r²SCAN+rVV10 predicts that chalcopyrite MgSnAs$_2$ has an rms atomic displacement of magnesium per Cartesian direction at 0 K of 0.061 Å, an rms atomic displacement of tin per Cartesian direction at 0 K of 0.040 Å and an rms atomic displacement of arsenic per Cartesian direction at 0 K of 0.045 Å.
r²SCAN with HSE06 band edges predicts that a fluorine substitutional on oxygen in hexagonal Ba$_3$(BO$_3$)As (P6$_3$/mmc) (growth conditions most conducive to defect formation) has an energy of formation for net charge +1 with the electron chemical potential at the VBM of 0.25 eV.